Formula; Symmetry; Case; Theory; Bulk elastic modulus [GPa]; measured
tetragonal AuPtTi2; No. 123; -; PET-OMat-S (machine-learned potential); 154; -
rhombohedral Al10CoTa; No. 148; -; PET-OMat-S (machine-learned potential); 101; -
Pd; -; -; r2SCAN meta-GGA; 186; bulk modulus 180.8 GPa (fcc)
tetragonal ordered Mg2Ge0.5Si0.5O4; No. 82; -; SevenNet-0 (machine-learned potential); 94; -
rhombohedral ordered Cd0.5Zn0.5S0.5Se0.5; No. 160; using the HgZnSSe cell parameters; RPBE; 49; -
trigonal GeSi2C3; No. 156; using the PbSi2C3 cell parameters; MACE-MPA-0 (machine-learned potential); 82; -
hexagonal InCuS2; No. 194; -; SevenNet-l3i5 (machine-learned potential); 54; InCuS2 (chalcopyrite, I-42d): bulk modulus 71.1 GPa
orthorhombic ordered InP0.25As0.5Sb0.25; No. 25; -; DFT (PBEsol); 54; -
trigonal ZnSiN2; No. 156; -; DFT (PBEsol); 184; -
rhombohedral ordered InP0.8As0.2; No. 160; -; SevenNet-l3i5+D3(BJ) (machine-learned potential); 66; -
trigonal AlGaInAs3; No. 156; -; GFN1-xTB (tight binding); 60; -
CsMn2B2; I4/mmm; -; MACE-MPA-0 (machine-learned potential); 39; -
orthorhombic ordered AlP0.25As0.75; No. 25; -; GFN1-xTB (tight binding); 69; -
hcp Cd; No. 194; -; SevenNet-l3i5 (machine-learned potential); 31; bulk modulus 45 GPa
rutile-type ZrO2; No. 136; -; r2SCAN meta-GGA; 213; ZrO2 (ZrO2 type, 7-coordinated, P21/c): bulk modulus 210 GPa
orthorhombic TaLi3Se2Te2; No. 35; -; PET-OMat-S (machine-learned potential); 9; -